Compound, System, Theory, Remark, Migration energy of the F–vacancy pair on Ru sites along [2-1-10] [eV], Migration energy of the F–vacancy pair on Ru sites along [01-10] [eV]
F diffusion along the coincidence interface of Ru(0001) with Si-terminated 3C-SiC(111), "near-coincidence 4:3 cell, rotated through 30°, SiC layer under 1.4% and 1.4% in-plane strain", RPBE, the same calculation in r2SCAN missed its lab check; an idealized interface; not relaxed in its magnetic state, 2.41, 2.41